Calculated properties

SnCaLi2Br6 in R3; r²SCAN+rVV10; theoretical least direct gap 3.53 eV; theoretical band gap with spin-orbit coupling 3.40 eV
Cs2LiAmCl6 in Fm-3m; DFT-HSE06; theoretical least direct gap 2.98 eV
FeCuSe2 in P-42m; DFT-HSE06; theoretical least direct gap 1.64 eV
GaNiNd3Se7 in P63; DFT-r2SCAN (remark: 4f levels left out); theoretical least direct gap 1.39 eV